compound; symmetry; case; functional; remark; result
baddeleyite-type HfO2; -; O–H complex (O_i–H_i), net spin 1 μB at charge -2 and 0 μB at charge -3, in a metastable form at charge -2; DFT (r2SCAN); "one charge is never the lowest (negative U); the pair isn't bound at some charges; from an extrapolated curve; such barriers missed their lab check, and real ones can be far lower"; classical electron capture barrier at charge -2 from the configuration coordinate diagram 0.04 eV
ordered Mg0.75Cd0.25Te; P-43m, cubic; Ta interstitial (Ta_i), an ordered alloy; DD-RSH-CAM; "a lower state may be missing; spin-orbit coupling matters here, and is left out; less sure for a partly filled d or f shell; this method missed its lab check"; "charge-state transition level (+3/+2) referenced to the VBM 0.37 eV; charge-state transition level (+3/+2) under the CBM 2.98 eV; charge-state transition level (+2/+1) referenced to the VBM 2.27 eV; charge-state transition level (+2/+1) under the CBM 1.09 eV; charge-state transition level (+1/−1) referenced to the VBM 2.91 eV; charge-state transition level (+1/−1) under the CBM 0.45 eV"